Simulation summary

TASK run on Ga-on-Hf substitutional defect near the amorphous HfO2/amorphous In3GaZn2O8 heterointerface, 2.0 Å into the amorphous HfO2 from interface 2, at a site bonded to 7 O (remark: one site in one model; shallow levels aren't counted) finished: stable charge with the Fermi level at the VBM of amorphous In3GaZn2O8 = 1 e, stable charge with the Fermi level at the CBM of amorphous In3GaZn2O8 = -1 e